Simulation summary

When ordered Hf0.25Ti0.75N (Cmmm, orthorhombic) is calculated with r²SCAN, the reflectance (λ = 450 nm) is 27 %, the reflectance (λ = 550 nm) is 76 %, the reflectance (λ = 633 nm) is 86 % and the reflectance (λ = 650 nm) is 87 %. We ran r2SCAN+rVV10 on intermetallic Gd3Au3Bi4 (I-43d, cubic) and found that its shear modulus μ is 39.2 GPa, its Young's modulus E is 101 GPa, its Poisson coefficient is 0.29, its theoretical density is 12.2 g cm⁻³, its bulk modulus (K) is 79.9 GPa and its universal anisotropy is 0.02. When PbGaNpO5 (C2/c) is calculated with HSE, the theoretical direct band gap is 2.95 eV. We ran r²SCAN on GaRh2Se4 (Fd-3m) and found that its mean atomic volume is 21.2 Å³/atom.